Simulation summary

Within PBEsol, the Pd1 Se2 Zr6 (101̄0) surface [P6̄2m] (12.9 Å film) is found to have an electron work function of 3.62 eV.